DFT results

Q: What does LDA give for ordered Sn0.5Ge0.5Se2 in C2/m, monoclinic ((100) plane strained biaxially by +1.5%, remaining dimensions unchanged)?
A: The energy relative to the unstrained cell is 4.707 meV/atom and the mean in-plane stress, positive in tension is 2.176 GPa.

Task: estimate the rVV10 result for Sb3Se2 in I4/mmm, tetragonal.
Answer: energy of formation 0.15 eV per atom